| crystal | space group | system | theory | remark | result |
|---|---|---|---|---|---|
| 4H-carborundum | P63mc, #186 | V_{C}-As_{Si} associate, 4H polytype, charge 0, spin 1/2, on the hexagonal site of Si and the quasi-cubic site of C, about Cs symmetry, nucleus: C with 4 Si at 1.87 to 1.90 Å, 1.88 Å from the atom with the most spin, mean of 2 alike | r2SCAN on HSE06 geometries | in a test radical the isotropic part was over 25% off the all-electron value | isotropic ¹³C hyperfine coupling a 30.8 MHz; axial ¹³C hyperfine coupling b (A∥ = a + 2b) 3.47 MHz |
| diamond (carbon) | - | V_{C}, charge -2, spin 1, about C3v symmetry, nucleus: C with 4 C at 1.53 to 1.55 Å, 2.44 Å from the atom with the most spin, mean of 3 alike | PBEsol on HSE06 geometries | not a gapped ground state in this method | isotropic ¹³C hyperfine coupling a 12.3 MHz; axial ¹³C hyperfine coupling b (A∥ = a + 2b) 1.58 MHz; net spin on the atom (in its Voronoi cell) 0.025 electrons |
| monoclinic hafnium(IV) oxide | P21/c, #14 | N_{O}-C_{O} associate, charge +2, spin 1/2, on the O site with 3 Hf at a mean 2.08 Å and the O site with 3 Hf at a mean 2.08 Å, about C1 symmetry, nucleus: C with 1 N at 1.24 Å and 2 Hf at 2.27 to 2.38 Å, part of the defect and with the most spin | r2SCAN on HSE06 geometries | in a test radical the isotropic part was over 25% off the all-electron value | isotropic ¹³C hyperfine coupling a 43.3 MHz; axial ¹³C hyperfine coupling b (A∥ = a + 2b) 42.0 MHz |